First-principles data

Within r²SCAN+rVV10, an initially clean SrO-ended tetragonal SrTiO3(001) slab in which 0.8 O nm⁻² have each been replaced by 2 Cl (1.21 nm² cell) is found to have a mean net atomic charge (Bader) before modification, surface Sr that gains 1 added Cl neighbours of 1.61 e, an avg. Bader partial charge, surface Sr carrying 1 added Cl, after modification of 1.62 e, an average initial length of the Sr–O back bonds left unbroken by the modification, for surface Sr atoms that bond to 1 added Cl of 2.664 Å and a mean bond distance from surface Sr carrying 1 added Cl to its back-bonded O neighbours, intact bonds, after modification of 2.684 Å.